At the r2SCAN level, a Ga atom (with a share of the trapped electrons; neighbours O at 1.81, 1.96 and 1.99 Å; nearest metal Ga at 2.59 Å; 1.46 Å from the defect) at an O vacancy with one H 2.8 Å away (charge -1; as H on metal; the missing O was bonded to 2 Ga and 1 Zn; the metals nearest to the vacant site are Ga at 1.5 Å, Ga at 1.5 Å, Zn at 2.6 Å, Ga at 3.5 Å and Zn at 3.5 Å) in amorphous Ga-Zn oxide (Ga:Zn = 2:1) (remark: not checked against measurements; a learned potential made the glass; metals trap two of the electrons; without the cell's charged background, about 0.2 eV higher per unit of positive charge; with the core hole its sign may differ) shows an initial-state Ga 1s core-level binding energy shift relative to the Ga average in the defect-free film of -0.10 eV and an initial-state Ga 1s core-level shift (CLS) from the same atom's binding energy in the pristine structure of -0.04 eV.

According to r2SCAN, a Ga atom (neighbours O at 1.87, 1.89, 1.96, 1.97 and 2.03 Å; nearest metal Ga at 2.97 Å; 3.92 Å from the defect) at an O vacancy (charge +2; the missing O was bonded to 3 Ga; nearest metals Ga at 2.1 Å, Ga at 2.4 Å, Ga at 3.0 Å, Ga at 3.1 Å and Ga at 3.6 Å) in amorphous indium gallium oxide with an atomic In:Ga ratio of 1:5 (remark: not checked against measurements; a learned potential made the glass; includes a lasting rearrangement of the glass; without the cell's charged background, about 0.2 eV higher per unit of positive charge; with the core hole its sign may differ) has an initial-state Ga 1s core-level binding energy shift relative to the Ga average in the defect-free film of -0.39 eV and an initial-state Ga 1s core-level shift (CLS) from the same atom's binding energy in the pristine structure of -0.40 eV.

According to r2SCAN, a Ga atom (with a share of the trapped electrons; neighbours O at 1.89, 1.91 and 2.00 Å; nearest metal Ga at 2.54 Å; 1.4 Å from the defect) at an O vacancy (charge 0; the missing O was bonded to 3 Ga; nearest metals Ga at 1.4 Å, Ga at 1.7 Å, Ga at 2.3 Å, Ga at 3.0 Å and Ga at 3.6 Å) in Ga$_2$O$_3$ in the amorphous phase (remark: not checked against measurements; a learned potential made the glass; with the core hole its sign may differ) has an initial-state Ga 1s core-level binding energy shift relative to the Ga average in the defect-free film of -0.12 eV and an initial-state Ga 1s core-level shift (CLS) from the same atom's binding energy in the pristine structure of -0.01 eV.

According to r2SCAN, a Ga atom (bonded to 4 O; to 5 O without the defect; 2.43 Å from the defect) at an O vacancy (charge +2; the missing O was bonded to 3 Ga; nearest metals Ga at 1.7 Å, Ga at 2.4 Å, Ga at 2.7 Å, Ga at 2.9 Å and Ga at 3.2 Å) in amorphous gallium zinc oxide with an atomic Ga:Zn ratio of 5:1 (remark: not checked against measurements; a learned potential made the glass; without the cell's charged background, about 0.2 eV higher per unit of positive charge; with the core hole its sign may differ) has an initial-state Ga 1s core-level binding energy shift relative to the Ga average in the defect-free film of 0.22 eV and an initial-state Ga 1s core-level shift (CLS) from the same atom's binding energy in the pristine structure of 0.36 eV.